DFT-r2SCAN predicts that Y3FeAl3Sn2 (P-62m) has a magnitude of the Fe spin magnetic moment with spin-orbit coupling of 2.14 μ_B.
r2SCAN+rVV10 predicts that Na3Cr2SbTe6 (C2/m) has a magnitude of the Cr spin magnetic moment with spin-orbit coupling of 3.23 μ_B and a total spin magnetic moment with spin-orbit coupling of 6.02 μB per formula unit.